{"formula": "melt-quenched amorphous InGaZnO4 (quench rate 3 K/ps)", "case": "O atom (bonded to 2 In, 1 Ga and 1 Zn; 3.61 Å from the defect) at interstitial H (charge -1; as a hydroxyl; nearest metals Ga at 2.4 Å, Ga at 2.5 Å, Zn at 2.5 Å, Ga at 2.8 Å and In at 2.8 Å)", "xc": "LAK on r²SCAN geometries", "remark": "such values missed their lab check; a learned potential made the glass; the structure isn't a minimum in HSE06; metals trap two of the electrons, and in HSE06 such forms are almost never as stable as charge +1; includes a lasting rearrangement of the glass", "quadrupole coupling C_Q of ¹⁷O [MHz]": -1.63}